r²SCAN predicts that a Ta_Hf center in HfTiGe [#157] (1-in-9 replacement) has an a-axis lattice constant of 7.025 Å, a cell parameter along the c axis of 3.679 Å, an average bond length at the dopant site (11 nearest neighbors) of 2.941 Å and a volume change per atom of -1.035 %. r²SCAN predicts that an Al_Si center (next to 2 Ni) in HfPt2NiSi4 [#6] (1-in-16 replacement) has an a-axis lattice constant of 5.437 Å, a b of 3.728 Å, a cell parameter along the c axis of 5.899 Å, an average bond length at the dopant site (2 nearest neighbors) of 2.306 Å and a volume change per atom of -0.129 %. PBEsol gives B2 UAs an a-axis lattice constant of 3.450 Å. r²SCAN predicts that Mo2Zn9Al3 [#164] has an a-axis lattice constant of 5.428 Å and a cell parameter along the c axis of 8.699 Å. r²SCAN predicts that PdCuIn2Sn4 [#10] has an a-axis lattice constant of 5.705 Å, a b of 4.257 Å, a cell parameter along the c axis of 7.946 Å, a density of 7.524 g cm⁻³, a mean nearest-neighbour distance of 2.738 Å and an average nearest-neighbor distance around Pd (CN = 8) of 2.778 Å. r²SCAN+rVV10 predicts that Ti3InS6 [#164] has an a-axis lattice constant of 3.403 Å and a cell parameter along the c axis of 19.63 Å. r²SCAN gives an I_S center (site 4 of 4) in MgPb4S4Se [#8] (1-in-12 replacement) an a-axis lattice constant of 7.338 Å, a b of 4.106 Å, a cell parameter along the c axis of 17.78 Å, an average bond length at the dopant site (6 nearest neighbors) of 3.262 Å and a volume change per atom of 4.374 %. r²SCAN gives ZrSi2C3 [#25] an a-axis lattice constant of 3.222 Å, a b of 9.812 Å and a cell parameter along the c axis of 4.647 Å.